* Li8HgCd3Cl16 (space group P2/m): r2SCAN+rVV10 density 3.30 g/cm³, cohesive energy 3.08 eV/atom
* ScAlTeO6 (space group P312): DFT-LDA density 5.19 g/cm³
* CaZrTe (space group I4/mmm), no spin: r2SCAN+rVV10 density 5.51 g/cm³, cohesive energy 4.47 eV/atom, states at Fermi level 0.88 per eV per atom
* pyrochlore Lu2Ge2O7: r²SCAN density 8.53 g/cm³, energy above competing phases -41 meV/atom, cohesive energy 6.14 eV/atom
* Sr4NTe2F (space group P4mm): r2SCAN+rVV10 density 4.78 g/cm³, energy above competing phases 74 meV/atom, cohesive energy 4.34 eV/atom
* La2Co2GeSi (space group P4/nmm), non-spin-polarized: r²SCAN density 6.74 g/cm³, cohesive energy 4.89 eV/atom, states at Fermi level 0.699 per eV per atom
* ScOBr (space group Pmmn): r2SCAN+rVV10 density 3.87 g/cm³, cohesive energy 5.93 eV/atom
* NbI2 (space group F-43m): r²SCAN density 6.37 g/cm³, energy above competing phases 142 meV/atom, cohesive energy 3.46 eV/atom